## Ce3Nd4PmN8 in R-3m
r²SCAN results
E_form: -1.7 eV atom⁻¹

## GeTa3(PO4)6 in R3, rhombohedral
r²SCAN results
E_form: -2.5 eV atom⁻¹

## intermetallic MgMn5Rh6 in Immm, orthorhombic
r²SCAN results
E_form: -0.4 eV atom⁻¹

## Y8GeAs4S3 in R-3m, rhombohedral
r²SCAN results
E_form: -1.9 eV atom⁻¹

## SrPb2PuO6 in C2/m
r²SCAN+U results
E_form: -2.3 eV atom⁻¹

## intermetallic Ag3AuZn4 in I4/mmm, tetragonal
r²SCAN results
E_form: -0.1 eV atom⁻¹

## sodium europium magnesium antimonide (Na2EuMgSb2) in Pmc2_1, orthorhombic
r²SCAN+rVV10 results
E_form: -0.8 eV atom⁻¹

## intermetallic ZrFeAl in Imma, orthorhombic
r²SCAN results
E_form: -0.4 eV atom⁻¹

## lanthanum tin sulfide (La5Sn3S) in P6_3/mcm, hexagonal
r²SCAN results
E_form: -1.3 eV atom⁻¹

## Cs2RbCu2Br6 in P-1
r²SCAN+U+rVV10 results
E_form: -1.3 eV atom⁻¹

## barium silver silicide (BaAgSi3) in I4mm, tetragonal
r²SCAN results
E_form: -0.2 eV atom⁻¹

## intermetallic MgMnIr2 in P4/mmm, tetragonal
r²SCAN results
E_form: -0.4 eV atom⁻¹

## ZnSc4Se2S in P2/m
r²SCAN results
E_form: -1.5 eV atom⁻¹

## Na2ZrGeO5 in P2_1/c, monoclinic
r²SCAN results
E_form: -2.5 eV atom⁻¹

## intermetallic Pt9Al2Sn in P4/mmm, tetragonal
r²SCAN results
E_form: -0.6 eV atom⁻¹

## lanthanum silver fluoride (La2AgF8) in C2/m, monoclinic
r²SCAN results
E_form: -3.5 eV atom⁻¹